Calculated properties

Task: estimate the r2SCAN result for a (10-11)-oriented MgBe2N2 surface (P-3m1) (Be-terminated, with N beneath, from the bulk band edges).
Answer: electron affinity χ -0.7 eV